{"compound": "LiRh2Si2", "space_group": "P4/mbm, no. 127", "method": "r²SCAN", "mean Bader basin volume (Li) [Å³]": 3.5, "mean Bader basin volume (Rh) [Å³]": 19.4, "mean Bader basin volume (Si) [Å³]": 12.3}
{"compound": "VMo3Se8", "space_group": "P-6m2, no. 187", "method": "r2SCAN+rVV10", "mean Bader basin volume (V) [Å³]": 9.8, "mean Bader basin volume (Mo) [Å³]": 13.9, "mean Bader basin volume (Se) [Å³]": 24.6}